DFT results

According to PBE, Ga$_4$N$_3$P in P$\bar{4}$3m, No. 215 has an energy of mixing from GaN and GaP in the F-43m structure of 199.6 meV/atom.